compound & space group & theory & result \\
\hline
Sn$_3$SiGe$_3$C$_3$ & Cm, No. 8 & DFT (PBEsol) & ΔH$_f$ 0.54 eV atom⁻¹ \\
HfPtCu2 & P4/mmm & DFT-LDA & cell volume per atom 14.3 A^3/atom \\